DFT results

Calculations on an O atom (bonded to 1 In, 1 Ga and 1 Zn; 2.74 Å from the defect) at interstitial H (charge +1; as a hydroxyl; nearest metals In at 2.6 Å, Zn at 2.6 Å, In at 2.6 Å, Ga at 2.7 Å and Zn at 2.9 Å) in amorphous InGaZnO4 cooled from the melt at 3 K/ps with LAK on r2SCAN geometries (remark: such values missed their lab check; a learned potential made the glass; includes a lasting rearrangement of the glass) yield an electric quadrupole coupling constant C_Q of the O-17 nucleus of 4.67 MHz.